Computed values

crystal  symmetry  system  theory  remark  result
molybdenum  Im-3m  free-standing (110) slab, 1.78 nm thick,, number of atomic layers N = 8  RPBE on rescaled r²SCAN geometries  this method missed its lab check on elements' work functions  electron work function 4.41 eV
an adlayer of CH on Pt(111)  -  1.29 nm² cell  rev-vdW-DF2  -  WF at 0.8 per nm² 5.73 eV; layer-averaged Bader charge of the adsorbates at a surface density of 0.8 nm⁻² -0.13 e; WF at 2.3 per nm² 5.32 eV; layer-averaged Bader charge of the adsorbates at a surface density of 2.3 nm⁻² -0.14 e; WF at 4.7 per nm² 4.70 eV; layer-averaged Bader charge of the adsorbates at a surface density of 4.7 nm⁻² -0.14 e
Ni(100) + 16.7 H/nm² (adsorbed on the bare surface)  -  0.96 nm² surface cell  rev-vdW-DF2//r²SCAN+rVV10  its electronic state is in doubt; r2SCAN+rVV10 missed its lab check on level shifts  φ 5.23 eV; work function shift with respect to the unmodified surface 0.04 eV
copper  Fm-3m  free-standing (100) slab, 3.04 nm thick,, number of atomic layers N = 17  RPBE on rescaled r²SCAN geometries  this method missed its lab check on elements' work functions  electron work function 4.31 eV
pseudomorphic Au on Mg(0001)  -  1 monolayer  r²SCAN+rVV10  -  E_vac − EF 4.55 eV; d_min between first-ML atoms and substrate Mg 2.67 Å; magnitude of the Hirshfeld spin moment per top-layer atom 0.00 μB; Ed − EF of the surface layer -4.06 eV
tantalum metal  Im-3m  free-standing (100) slab, 2.98 nm thick,, number of atomic layers N = 18  PBEsol on rescaled r²SCAN geometries  this method missed its lab check on elements' work functions  electron work function 3.90 eV
pseudomorphic Re/Zr(0001)  -  film thickness 1 ML  r²SCAN+rVV10  the slab's magnetism may be an artefact  E_vac − EF 4.41 eV; d_min between first-ML atoms and substrate Zr 2.61 Å; magnitude of the Hirshfeld spin moment per top-layer atom 0.00 μB; Ed − EF of the surface layer 0.05 eV
adlayer of dmap on Ni/Si-terminated NiSi(111)  -  1.16 nm² cell, dmap: 1-dimethylamino-2-propoxide  rev-vdW-DF2  -  WF at 0.9 per nm² 3.61 eV; layer-averaged Bader charge of the adsorbates at a surface density of 0.9 nm⁻² -0.78 e; WF at 1.7 per nm² 3.17 eV; layer-averaged Bader charge of the adsorbates at a surface density of 1.7 nm⁻² -0.77 e; WF at 2.6 per nm² 3.15 eV; layer-averaged Bader charge of the adsorbates at a surface density of 2.6 nm⁻² -0.81 e